Computed values

When GaIn2PAs2 (Cm, No. 8) (+2% biaxial strain in the (001) plane, other dimensions held) is calculated with PBEsol, the energy relative to the unstrained cell is 8.638 meV/atom and the mean in-plane stress, positive in tension is 2.617 GPa.
When Sn2HfSiO8 (Cmm2, No. 35) (-2.25% uniaxial strain along [010], other dimensions held) is calculated with SevenNet-l3i5+D3(BJ) (machine-learned potential), the energy relative to the unstrained cell is 8.952 meV/atom and the uniaxial stress, positive in tension is -11.73 GPa.
We ran PET-OMat-S (machine-learned potential) on Co6WTa (P4/mmm, No. 123) (-2.4% uniaxial strain along [110]) and found that its energy relative to the unstrained cell is 8.046 meV/atom and its uniaxial stress, positive in tension is -9.366 GPa.
We ran PBEsol on Nb3TaAs2P2 (Cm, No. 8) (+1% biaxial strain in the (001) plane, other dimensions held) and found that its energy relative to the unstrained cell is 3.997 meV/atom and its mean in-plane stress, positive in tension is 4.145 GPa.
When Cu3Li3PAs (P3m1, No. 156) (+2% uniaxial strain along [1-100], other dimensions held) is calculated with PET-OMat-S (machine-learned potential), the energy relative to the unstrained cell is 1.591 meV/atom and the uniaxial stress, positive in tension is 1.787 GPa.
When GeSiN2O (Cm, No. 8) (+3% uniaxial strain along [010], other dimensions held) is calculated with PBE (remark: doubtful), the energy relative to the unstrained cell is 8.739 meV/atom.
When TiCaBaO4 (I4mm, No. 107) (+1.6% biaxial strain in the (100) plane, other dimensions held) is calculated with MACE-MPA-0 (machine-learned potential), the energy relative to the unstrained cell is 4.627 meV/atom and the mean in-plane stress, positive in tension is 3.034 GPa.
We ran PET-MAD-S 1.6 (machine-learned potential) on perovskite-type rubidium niobate (Amm2, No. 38) (+2% biaxial strain in the (001) plane) and found that its energy relative to the unstrained cell is 9.112 meV/atom and its mean in-plane stress, positive in tension is 5.076 GPa.
When zinc-blende indium antimonide (+2.4% uniaxial strain along [111], other dimensions held) is calculated with rev-vdW-DF2, the energy relative to the unstrained cell is 4.345 meV/atom and the uniaxial stress, positive in tension is 1.574 GPa.
When ordered Ta0.5Nb0.5Al3 (P4/mmm, No. 123) (+1% biaxial strain in the (001) plane, other dimensions held) is calculated with MACE-MPA-0 (machine-learned potential), the energy relative to the unstrained cell is 3.836 meV/atom and the mean in-plane stress, positive in tension is 3.896 GPa.
When CuAu-ordered In0.5Ga0.5Sb (P-4m2, No. 115) (-1% uniaxial strain along [110]) is calculated with SCAN, the energy relative to the unstrained cell is 0.425 meV/atom and the uniaxial stress, positive in tension is -0.487 GPa.
When Ge2BiSbTe5 (R3m, No. 160) (+1.5% shear strain between [11-20] and [0001]) is calculated with rev-vdW-DF2, the energy relative to the unstrained cell is 0.293 meV/atom and the shear stress is 0.206 GPa.